First-principles data

We ran PBEsol on the RuAl$_2$ (001) surface (I4/mmm, tetragonal) (8.4 Å thick film) and found that its work function Φ is 3.1 eV.
When the SrPdZnSn$_2$ (100) surface (P4/nmm, tetragonal) (9.1 Å thick film) is calculated with rev-vdW-DF2, the work function Φ is 4.1 eV.
We ran AM05 on the Ca$_3$Pd$_2$Sn$_3$ (010) surface (C2/m, monoclinic) (9.2 Å thick film) (remark: doubtful: the cells may differ in a second way, such as a distortion that only some of them made, so their differences needn't come from the stated change) and found that its work function Φ is 2.2 eV.
When the TaNbC$_2$ (100) surface (P4/nmm, tetragonal) (7.9 Å thick film) is calculated with r2SCAN, the work function Φ is 3.8 eV.
We ran r2SCAN on the LaYAgZn (110) surface (P4mm, tetragonal) (5.1 Å thick film) and found that its work function Φ is 3.0 eV.
When the BaMgAuGa$_2$ (100) surface (Imm2, orthorhombic) (11.1 Å thick film) is calculated with MS2, the work function Φ is 3.4 eV.
When the Ni$_3$AuSn$_6$ (11$\bar{2}$0) surface (R$\bar{3}$m, rhombohedral) (6.4 Å thick film) is calculated with PBEsol, the work function Φ is 4.5 eV.
When the NiAuSn$_2$ (100) surface (Pmmn, orthorhombic) (7.7 Å thick film) is calculated with r2SCAN, the work function Φ is 4.5 eV.